Simulation summary

* clean Mo(110) surface, band of the scissor of CH2 bonded to C and two Mo (one mode per cell) at the reacting site after the step Et* → CH2=CH2* + H* (earlier: Et is adsorbed alone), 1.1 nm² surface cell: rev-vdW-DF2 (remark: not checked against measurements; the product may have lower forms) integrated IR absorption intensity per cell, polarised along the surface normal 2.1 km/mol